Simulation summary

| crystal | case | functional | ruthenium–hydrogen bond length [Å] | min. Ru-Ru bond distance [Å] | largest bonded Ru–Ru distance [Å] |
|---|---|---|---|---|---|
| Ru(0001), with a full layer of H in fcc hollows | surface Ru atom (bonded to H and 12 Ru; 2.1 Å below the adsorbate-free surface's top heavy atom; one of 3 alike) beside intact adsorbed AlH3(NMe3), coverage 0.99 per nm² | r2SCAN+rVV10 | 1.96 | 2.61 | 2.84 |